Calculated properties

Crystal, Symmetry, System, experimental value, Method, Remark, Result
CsCl-type AlPt, -, -, -, GGA-PBEsol, -, density of states N(E) averaged over approximately EF ± 0.4 eV 0.341 states/eV per atom
Bi2NbO8V (100) surface, "I-4m2, No. 119", d_slab = 11.1 Å, -, DFT-LDA, -, E_vac − E_CBM 5.08 eV
Cs3I9PbSn2, "P-3m1, No. 164", -, -, SCAN, doubtful: it includes the strain energy of another functional's geometry, excess enthalpy over a mechanical mixture of Pm-3m CsSnI3 and Pm-3m CsPbI3 1.017 meV per atom
Hf4SeS3Te4, -, sheet, -, WC, -, calculated bandgap energy 0.00 eV
rocksalt silver chloride (001) surface, "Fm-3m, No. 225", d_slab = 5.5 Å, AgCl (Fm-3m): ionisation energy 6 eV (photoemission threshold), PBE0@PBE, -, ionization energy 7.34 eV
corundum-type indium(III) oxide (0001) surface, "R-3c, No. 167", d_slab = 7.3 Å, In2O3 (Ia-3): electron affinity 4.45 eV, GGA-PBE, -, E_vac − E_CBM 5.26 eV
BaO9Sr2Ti3, "P3m1, No. 156", -, -, MACE-MPA-0 (machine-learned potential), -, B0 121 GPa
trigonal Te, P3121, "(0001) surface, 11.9 Å film", -, PBE+D3(BJ), doubtful: it includes the strain energy of another functional's geometry, γ_surf 0.58 J/m²
zirconium dioxide, "P42/nmc, No. 137", "In dopant on a Zr site, 1 out of 8", -, GGA-PBE, -, substitution energy E_sub 7.82 eV
ZrNbCN, R3m, "(11-20) surface, 4.8 Å film", -, GGA-PBEsol, -, γ_surf 3.12 J/m²
TaW, "Cmmm, No. 65", -, -, GGA-PBEsol, -, lattice parameter a 3.204 Å; b 4.563 Å; cell length c 4.514 Å; theoretical density 18.36 g cm⁻³; ⟨dNN⟩ 2.768 Å; shortest interatomic distance d_min 2.768 Å
NbPtS4, -, nanosheet, -, GGA-PBE, -, work function 5.30 eV
chalcopyrite As2MgSn (110) surface, "I-42d, No. 122", d_slab = 6.5 Å, -, DFT-LDA, -, E_vac − E_CBM 4.75 eV
α-Sr2VO4, I4/mmm, "(001) surface, 6.3 Å film", -, AM05, doubtful: it includes the strain energy of another functional's geometry, γ_surf 0.70 J/m²
ordered In0.5Al0.5Sb (11-20) surface, "R3m, No. 160", d_slab = 6.7 Å, -, GGA-PBE, -, E_vac − E_CBM 4.66 eV
CHf4N, "Cmmm, No. 65", -, -, GGA-PBEsol, doubtful: it includes the strain energy of another functional's geometry, formation energy -1.00 eV atom⁻¹